(11-20) Li2 Se2 Sr1 surface (space group P-3m1, #164), 12.9 Å thick layer by DFT (LDA) (remark: doubtful: it includes the strain energy of another functional's geometry) → specific surface energy 0.65 J m-2
(11-20) Al1 Sb1 Te1 Zn1 surface (space group R3m, #160), 6.5 Å thick layer by DFT (LDA) (remark: doubtful: it includes the strain energy of another functional's geometry) → specific surface energy 0.63 J m-2
(11-20) As1 K1 Li2 surface (space group R-3m, #166), 11.0 Å thick layer by MS2 (remark: doubtful: it includes the strain energy of another functional's geometry) → specific surface energy 0.69 J m-2
Ti2Co (space group I4/mcm), (100) surface, 11.6 Å film by r²SCAN+rVV10 → specific surface energy 2.62 J m-2
(100) orthorhombic SrIrO3 surface, 11.2 Å thick layer by hybrid DFT (HSE06) (remark: doubtful: it includes the strain energy of another functional's geometry) → specific surface energy 1.46 J m-2
(100) Ag2 Be1 Sn1 Te4 surface (space group I-42m, #121), 12.1 Å thick layer by DFT (r2SCAN) → specific surface energy 0.46 J m-2
(0001) Co2 Sn3 surface (space group P63/mmc, #194), 18.9 Å thick layer by SevenNet-l3i5 (machine-learned potential) → specific surface energy 0.71 J m-2
(100) La1 Si4 Sr1 surface (space group I-4m2, #119), 4.4 Å thick layer by MACE-MPA-0 (machine-learned potential) → specific surface energy 0.86 J m-2
(100) In1 Mg2 Sn1 Sr1 surface (space group I4mm, #107), 4.7 Å thick layer by DFT (PBEsol) → specific surface energy 0.79 J m-2
(100) ordered Cd0.2Hg0.4Zn0.4Te surface (space group C2, #5), 20.0 Å thick layer by hybrid DFT (HSE06) → specific surface energy 0.40 J m-2
(100) Mn1 Sb1 Ti1 surface (space group P4/nmm, #129), 6.1 Å thick layer by BLYP (remark: doubtful: it includes the strain energy of another functional's geometry) → specific surface energy 1.02 J m-2
TaSi2C3 (space group P3m1), (11-20) surface, 5.6 Å film by DFT (r2SCAN) → specific surface energy 0.53 J m-2
(100) Cs1 Ga1 Se2 surface (space group C2/c, #15), 10.5 Å thick layer by hybrid DFT (HSE06) → specific surface energy 0.17 J m-2
(11-20) ordered Mg0.25Cd0.5Hg0.25Te surface (space group R3m, #160), 11.5 Å thick layer by hybrid DFT (HSE06) → specific surface energy 0.24 J m-2
(100) As1 N1 Sr2 Zn1 surface (space group P21/m, #11), 13.0 Å thick layer by TM (remark: doubtful: it includes the strain energy of another functional's geometry) → specific surface energy 0.69 J m-2
(110) Ag1 O8 P3 surface (space group C2/m, #12), 4.1 Å thick layer by HISS (remark: doubtful: it includes the strain energy of another functional's geometry) → specific surface energy 0.34 J m-2